First-principles data

[r2SCAN] Nb4C3 (space group I4/mmm, no. 139): density = 7.643 g/cm³, mean distance to the nearest neighbour = 2.174 Å, lattice constant a = 4.455 Å, lattice constant c = 8.925 Å, mean distance from the Nb site to its first shell of neighbours = 2.216 Å
[r2SCAN] CuTaMg2 (space group I4/mmm, no. 139): density = 7.096 g/cm³, mean distance to the nearest neighbour = 2.754 Å, lattice constant a = 4.299 Å, lattice constant c = 14.84 Å, mean distance from the Ta site to its 4 nearest neighbours = 2.661 Å
[r2SCAN] diamond cubic tin, -3% uniaxial strain parallel to [110]: density = 5.646 g/cm³, mean distance to the nearest neighbour = 2.823 Å, shortest distance from Sn to its first shell of neighbours = 2.823 Å, longest distance from Sn to its first shell of neighbours = 2.840 Å, mean transverse strain = 0.802 %; vs observed: unstrained Sn (grey, cubic, Fd-3m): density 5.8 g/cm³ (298 K)
[r2SCAN] CaSr2SbBrCl2 (space group P4/mmm, no. 123): density = 3.330 g/cm³, mean distance to the nearest neighbour = 3.031 Å, lattice constant a = 6.362 Å, lattice constant c = 6.012 Å, mean distance from Br to its 4 nearest neighbours = 3.181 Å, mean distance from Cl to its 4 nearest neighbours = 3.093 Å
[r2SCAN] PtK2P2 (space group Cmcm, no. 63): density = 4.210 g/cm³, mean distance to the nearest neighbour = 2.670 Å, lattice constant a = 6.298 Å, lattice constant b = 13.98 Å, lattice constant c = 6.007 Å, mean distance from the K site to its first shell of neighbours = 3.540 Å
[HSE06] InTlSeBr6 (space group I-4, no. 82): density = 4.933 g/cm³, mean distance to the nearest neighbour = 2.774 Å, lattice constant a = 7.383 Å, lattice constant c = 10.84 Å, mean distance from Tl to its 12 nearest neighbours = 3.748 Å, mean distance from In to its 12 nearest neighbours = 3.747 Å
[r2SCAN] Al3CuNbTa (space group R3m, no. 160): density = 7.739 g/cm³, mean distance to the nearest neighbour = 2.614 Å, lattice constant a = 5.111 Å, lattice constant c = 11.90 Å, mean distance from the Ta site to its 16 nearest neighbours = 2.981 Å
[HSE06] Li3SeO4F (space group P-43m): density = 3.005 g/cm³, mean distance to the nearest neighbour = 1.893 Å, lattice constant a = 4.657 Å, mean distance from the Li site to its 6 nearest neighbours = 2.224 Å